| Compound | Symmetry | System | Theory | Remark | Result |
|---|---|---|---|---|---|
| alpha-quartz SiO2 | P3221 | Ge on Si's site next to N on O's site, charge 0, spin 1/2, about C1 symmetry, nucleus: O with 2 Si at 1.61 Å, 2.67 Å from the atom with the most spin | hybrid DFT (HSE06) | - | isotropic hyperfine interaction with the oxygen-17 nucleus -3.50 MHz; electron–nuclear dipolar coupling constant T for ¹⁷O (A∥ = A_iso + 2T) -6.77 MHz; ¹⁷O NQCC -5.25 MHz; asymmetry of the EFG tensor 0.34; Voronoi atomic spin population ρ 0.035 electrons; net s-electron spin within the atom's projector augmented-wave sphere 0.001 electrons |
| α-quartz GeO2 | - | oxygen divacancy, charge +1, spin 1/2, about C1 symmetry, nucleus: O with 2 Ge at 1.73 to 1.78 Å, 1.78 Å from the atom with the most spin, the lower in isotropic coupling's size of 2 such | PBEsol on HSE06 geometries | this charge is never the stable one | isotropic hyperfine interaction with the oxygen-17 nucleus 0.94 MHz; electron–nuclear dipolar coupling constant T for ¹⁷O (A∥ = A_iso + 2T) -15.3 MHz; ¹⁷O NQCC -6.91 MHz; Voronoi atomic spin population ρ 0.090 electrons |